When the reaction [C5H7O2]* + Hf(MeCp)2Me(OMe) → Me* + [C5H7O2]Hf(MeCp)2(OMe)* (Hf(MeCp)2Me(OMe) = methoxo(methyl)bis(methylcyclopentadienyl)hafnium) at a full inhibitor layer of acetylacetone (enol) (bound by Hacac + OH* → C5H7O2* + H2O; 3.3 per nm²), less one molecule per cell, on a-HfO2 (6.7 OH/nm²) (lateral cell area 1.19 nm², under 10 Pa of gas) is calculated with transition-state theory on ωB97M-V//r2SCAN+rVV10 (remark: not checked against measurements; one patch of a glass that a learned potential made; with estimated vibrations), the base-10 logarithm of the unimolecular rate constant from the adsorbed state in s⁻¹ at 250 °C is -13.2.

We ran rev-vdW-DF2 on decomposition of adsorbed SiF2(CH3)2 to adsorbed SiF2CH3 and adsorbed CH3 on the W(110) surface (remark: not checked against measurements) and found that its reaction energy for separately adsorbed reactants and products is -1.09 eV.

We ran harmonic transition-state theory on rev-vdW-DF2 on the reaction CH3CH* → CH3C* + H* on Mo/N-terminated β-Mo2N(001) (remark: this method missed its lab check on barriers) and found that its 200 °C forward rate constant, log10(k/s⁻¹) is 13.0, its 300 °C forward rate constant, log10(k/s⁻¹) is 13.1, its 400 °C forward rate constant, log10(k/s⁻¹) is 13.1 and its log10(k_rev/s⁻¹) at 300 °C, per site at unit coverages is 6.7.

We ran RPBE on rescaled PBEsol geometries on Co (space group P63/mmc) (remark: not checked against measurements) and found that its area-normalised bulk conductance in the ballistic limit ([11-20] direction, 300 K) is 1.07 ×10¹⁵ S/m².

When the reaction O-[C6H11]* + Hf(NMe2)4 → O-Hf(NMe2)3* + [C6H11]NMe2 (Hf(NMe2)4 = tetrakis(dimethylamido)hafnium) at a full inhibitor layer of 3-hexyne (bound by hexyne + H* → C6H11*; 2.7 per nm²) on amorphous TiO2 with 4.1 OH per nm² (1.46 nm² cell) is calculated with r2SCAN+rVV10 (remark: one patch of a glass that a learned potential made), the atoms-in-molecules (AIM) charge of the reacting O atom at the transition state is -1.15 e, the atoms-in-molecules (AIM) charge of the reacting C atom at the transition state is 0.40 e, the atoms-in-molecules (AIM) charge of the reacting Hf atom at the transition state is 2.46 e and the atoms-in-molecules (AIM) charge of the reacting N atom at the transition state is -1.06 e.

When the gas-phase ion-pair formation e⁻ + GeCl3(NEtMe) → GeCl3⁻ + NEtMe⁺ (rearranged) + e⁻ is calculated with B2GP-PLYP-D3(BJ)//ωB97X-D3(BJ) (remark: not checked against measurements), the Eth (thermochemical, 0 K) is 4.51 eV.

We ran r2SCAN+rVV10 on the band of the bend of NH bonded to Hf and Si (mixed with the wag of NH2 bonded to Si; the lower in wavenumber of 2 such; one mode per cell) at the reacting site after the step N-H* + HfCl4 → N-HfCl3* + HCl on fully passivated Si(100)-2×1 with one NH2 on each dimer atom along one side of the row and one H on each along the other (1.2 nm² surface cell) (remark: not checked against measurements; this method's intensities are noisy on Si and Ge, and weak ones by twofold or more; the product may have lower forms) and found that its IR intensity per cell with the field normal to the surface is 5.7 km/mol.

When H2 adsorbed on amorphous Al2O3 at 7.2 OH per nm² with surface O-MoOCl3* formed via O-H* + MoOCl4 → O-MoOCl3* + HCl (lateral cell area 1.11 nm², under 10 Pa of gas) is calculated with transition-state theory on r2SCAN+rVV10 (remark: not checked against measurements; one patch of a glass that a learned potential made; the slab has a lower form), the log10 of the equilibrium fractional coverage of the molecular (non-dissociated) precursor state at 250 °C, ignoring its reactions is -8.1.